{"compound": "chlorine-terminated monoclinic HfO2(-111) (2.3 terminal Cl/nm², 6.9 bridging Cl/nm²)", "system": "O atom (bonded to H and C; donating an H bond to Cl) of intact adsorbed HCOOH, coverage = 0.76/nm2", "method": "r2SCAN ΔSCF on r2SCAN+rVV10 geometries", "remark": "its lab check passed, but had no case like this", "core-level O 1s binding energy (from the vacuum level of the adsorbate-free surface, calibrated to one measured line) [eV]": 540.16, "core-level O 1s binding-energy shift (relative to the substrate's own line) [eV]": 3.11, "initial-state part of the O 1s shift (relative to the substrate's own line) [eV]": 1.53, "final-state (screening) part of the O 1s shift (relative to the substrate's own line) [eV]": 1.58}
{"compound": "the reaction Mo((CH3)3CN)2* → Mo((CH3)3CN)* + (CH3)3CN* on Mo/Si-terminated tetragonal MoSi2(110)", "method": "RPBE//rev-vdW-DF2", "activation barrier from the adsorbed reactant [eV]": 1.62}
{"compound": "hexagonal La2O3", "space_group": "P-3m1", "system": "V_O–H_i, charge -3, spin 1, on the O site with 4 La at a mean 2.39 Å, about C3v symmetry, nucleus: La with 1 H at 2.29 Å and 6 O at 2.39 to 3.01 Å, with the most spin, mean of 3 alike", "method": "hybrid DFT (HSE06)", "remark": "not fully relaxed", "net spin on the atom (in its Voronoi cell) [electrons]": 0.218, "net s spin on the atom (in its PAW sphere) [electrons]": 0.003, "net p spin on the atom (in its PAW sphere) [electrons]": 0.011, "net d spin on the atom (in its PAW sphere) [electrons]": 0.078, "net f spin on the atom (in its PAW sphere) [electrons]": 0.010}
{"compound": "near-interface interstitial O atom in the Al2O3-on-GaN(0001) stack", "system": "5.9 Å into the GaN from interface 1, the Ga face, (0001), of GaN against Al2O3, bonded to 4 Ga at charge +2, bonded to 3 Ga + 1 N at charge 0", "method": "hybrid DFT (HSE06)", "remark": "one site in one model; includes a wider rearrangement of the stack; the defect moves or rebonds away from this site; this method missed its lab check", "transition level above valence band of GaN (+2/+1) [eV]": 1.51, "transition level below conduction band of GaN (+2/+1) [eV]": 1.70, "transition level above valence band of amorphous Al2O3 (+2/+1) [eV]": 1.88, "transition level below conduction band of amorphous Al2O3 (+2/+1) [eV]": 3.55, "transition level above valence band of GaN (+1/0) [eV]": 1.57, "transition level below conduction band of GaN (+1/0) [eV]": 1.64}